DFT results

Ca2RuBiO6 (C2/m) by LDA => magnetization M 0.21 μ_B/atom
RhNi (I4₁/amd, tetragonal) by MACE-MPA-0 (machine-learned potential) => formation enthalpy 0.02 eV per atom
Co3Mo2Al (P4/mmm) by PBEsol => calculated energy band gap 0.00 eV
Hf₂PtNiSi₄ (Pm, monoclinic), -1.5% biaxial strain parallel to (001) by r2SCAN => volume 14.5 Å³/atom
PtSbS (P213) by LDA => average DOS within approximately ±0.4 eV of the Fermi level 0.422 states/eV per atom
Ag2MnI6 (Fm-3m) by vdW-DF2 => magnetization M 0.36 μ_B/atom
Mg2Zn3S2Te3 (R3m), -1% uniaxial strain along [1-100] by PET-MAD-S 1.6 (machine-learned potential) => volume 26.3 Å³/atom
Mn₂Fe₃Co₅ (P4/mmm, tetragonal), P = 3 GPa by PBEsol => volume 10.1 Å³/atom